DFT results

With r2SCAN+rVV10, we obtain for the band of the bend of OH bonded to Si (mixed with the Si-O stretch of OH bonded to Si; motion of the slab's own bonds; the higher in wavenumber of 2 such; one mode per cell) at the reacting site after the step O-H* + MoOCl4 → O-MoOCl3* + HCl on hydroxylated α-cristobalite SiO2(101) (single silanols, 4.9 OH/nm²) (cell covering 1.6 square nanometres) (remark: not checked against measurements; the product may have lower forms) an IR intensity per cell with the field normal to the surface of 3.6 km/mol.
Calculations on the band of the C-C stretch of CH3 bonded to C (mixed with the rock of CH3 bonded to C; the higher in wavenumber of 2 such; 2 modes per cell) at the reacting site after the step N-H* + Hf(NEtMe)4 → N-Hf(NEtMe)3* + HNEtMe on β-Si3N4(0001) with NH2 and NH coverages of 6.0 and 6.0 nm⁻² (cell covering 1.5 square nanometres) with rev-vdW-DF2 (remark: not checked against measurements; the product may have lower forms) yield an IR intensity per cell with the field normal to the surface of 1.9 km/mol.
Calculations on the band of the O-H stretch of hydrogen-bonded OH bonded to two Al (the lower in wavenumber of 2 such; one mode per cell) at the reacting site after the step O-H* + MoOCl4 → O-MoOCl3* + HCl on hydroxyl-terminated α-Al2O3(0001) (15.3 μ-OH/nm²) (cell covering 1.4 square nanometres) with rev-vdW-DF2 (remark: not checked against measurements; the product may have lower forms) yield an IR intensity per cell with the field normal to the surface of 75 km/mol.
Calculations on the band of the C-H stretch of CH3 bonded to N (the 3rd highest in wavenumber of 3 such; 6 modes per cell) at the reacting site after the step O-H* + Hf(NMe2)4 → O-Hf(NMe2)3* + HNMe2 on MgO(111) with a bridging OH density of 13.1 nm⁻² (cell covering 0.9 square nanometres) with PBEsol (remark: not checked against measurements; the product may have lower forms) yield an IR intensity per cell with the field normal to the surface of 9.9 km/mol.
With rev-vdW-DF2, we obtain for the band of the up-and-down vibration of H bonded to three Mo (mixed with the in-plane vibration of H bonded to three Mo; one mode per cell) at the reacting site after the step aniline → NHPh* + H* (aniline dissociates at a bond to H) on adsorbate-free Mo(110) (cell covering 1.1 square nanometres) (remark: not checked against measurements; the product may have lower forms) an IR intensity per cell with the field normal to the surface of 0.5 km/mol.
Calculations on the band of the Ga-O stretch of OH bonded to Ga (the higher in wavenumber of 2 such; one mode per cell) at the reacting site before the step O-H* + HfCl4 → O-HfCl3* + HCl on a-InGaZnO4 terminated by OH at an areal density of 6.9 nm⁻² (cell covering 1.2 square nanometres) with r2SCAN+rVV10 (remark: not checked against measurements; one small patch, and a learned potential made the glass) yield an IR intensity per cell with the field normal to the surface of 22 km/mol.
Calculations on the band of the bend of CH bonded to two C and Ru (mixed with the C-C stretch of CH bonded to two C and Ru; the highest in wavenumber of 7 such; one mode per cell) at the reacting site after the step aniline → NHPh* + H* (aniline dissociates at a bond to H) on adsorbate-free Ru(0001) (cell covering 1.0 square nanometres) with rev-vdW-DF2 (remark: not checked against measurements; the product may have lower forms) yield an IR intensity per cell with the field normal to the surface of 0.3 km/mol.
Calculations on the band of the Hf-O stretch of O bonded to Hf and Si (mixed with the motion of the slab's own bonds; Si-O stretch of O bonded to Hf and Si; one mode per cell) at the reacting site before the step O-H* + O-HfCl3* → (O)2HfCl2* + HCl (earlier: HfCl4 binds at O-H and loses Cl as HCl) on Si(100)-(2×1) surface made up of H–Si–Si–OH dimers with all OH groups on one side of the row (cell covering 1.2 square nanometres) with r2SCAN+rVV10 (remark: not checked against measurements) yield an IR intensity per cell with the field normal to the surface of 2.9 km/mol.